DFT results

We ran optB88-vdW//rev-vdW-DF2 on the elementary step CH2C(O)CHC(C)O* + * → CH2C(O)CHCC* + O* on Ru(10-11) (remark: not checked against measurements) and found that its reaction energy with each species adsorbed separately is -0.76 eV.
We ran optB88-vdW//rev-vdW-DF2 on the elementary step CHCHCC* + * → C2H2* + C2* on Mo(321) (remark: not checked against measurements) and found that its reaction energy with each species adsorbed separately is -0.56 eV.